Simulation summary

According to optB88-vdW on rev-vdW-DF2 geometries, an ordered monolayer of the alkyne C6H10 (R-C≡CH → RCC* + ½ H2, R = butyl) on pristine Co(0001) (5.44 molecules per nm², 2 per cell) (remark: this kind of calculation missed its lab check; such changes were mostly too negative; noisy by about 0.05 eV) has a change in work function on coating of -1.37 eV.
According to a collision-limit estimate on ωB97M-V//PBE0-D3(BJ), the gas-phase reaction Si(NMe2)2(OiPr)2 → Si(NMe2)(OiPr)2 + NMe2 (remark: not checked against measurements) has a log10 of an upper bound on the high-pressure rate constant in s⁻¹ (200 °C) of -27.5, a log10 of an upper bound on the high-pressure rate constant in s⁻¹ (300 °C) of -19.0 and a log10 of an upper bound on the high-pressure rate constant in s⁻¹ (400 °C) of -13.1.
According to CCSD(T)//ωB97X-D3(BJ), the gas-phase ion-pair formation e⁻ + Se(CF3)Cl → Se(CF3)⁺ + Cl⁻ + e⁻ (remark: not checked against measurements) has a thermochemical threshold energy at 0 K of 8.98 eV.
According to unimolecular rate theory on PBE0-D3(BJ), gaseous Al(C2H5)2Br (10 Pa in 100 Pa of N2) (remark: the same calculation in ωB97M-V missed its lab check on main-group rates) has a log10 of the total one-step unimolecular decomposition rate in s⁻¹ (100 °C) of -6.1, a log10 of the total one-step unimolecular decomposition rate in s⁻¹ (200 °C) of -2.0, a log10 of the total one-step unimolecular decomposition rate in s⁻¹ (300 °C) of 0.6, a log10 of the total one-step unimolecular decomposition rate in s⁻¹ (400 °C) of 2.5 and a temperature at which the total one-step unimolecular decomposition rate reaches 0.01 s⁻¹ of 200 °C.